First-principles data

| crystal | case | theory | remark | log10 of the rate constant from the adsorbed state in s⁻¹ at 250 °C |
|---|---|---|---|---|
| methyl-functionalized amorphous SiO2 (model of SiOCH) with 2.8 Si-CH3/nm² and 1.4 OH/nm² | reaction O-H* + Si3H8 → O-SiH2(SiH3)* + SiH4, 1.45 nm² periodic slab, gas held at 10 Pa | transition-state theory on ωB97M-V//r2SCAN+rVV10 | r2SCAN+rVV10 missed its lab check on sticking probabilities; one patch of a glass that a learned potential made; the slab may have a lower form; with estimated vibrations | -5.3 |